Calculated properties

Calculations on PbSnSTe [R3m] with GGA-PBEsol yield a lattice constant a of 4.302 Å and a lattice constant c of 20.99 Å. With r²SCAN, we obtain for a C_N center (site 1 of 7) in orthorhombic In3Sc2Y2N7 [No. 44] (dopant: C, 14.3%) a lattice constant a of 3.320 Å, a lattice constant b of 4.795 Å, a lattice constant c of 23.04 Å, a mean distance from the doped site to its 6 nearest neighbours of 2.370 Å and a change in volume per atom of 1.648 %.